Calculated properties

compound; space group; functional; ΔE_f [eV/atom]; experimental value
W3O8; Cmmm; r2SCAN+U; -2.15; W3O8 (phase not stated): formation enthalpy = -2270 kJ/mol
monoclinic RbBaScSi3O9; P2_1/c; r²SCAN; -3.19; -
tetragonal Y2HfIr4Ge3; P-4m2; r²SCAN; -0.91; -
Gd6IrCl11; C2/m; r2SCAN+rVV10; -2.33; -
triclinic Li2MgFeF6; P1; r2SCAN+U; -3.17; -
MgPtGa; P-62m; r²SCAN; -0.76; -
monoclinic La3Cu4Zn2; C2/m; r²SCAN; -0.25; -
tetragonal RuPd3Pt12; P4/mmm; r²SCAN; -0.02; -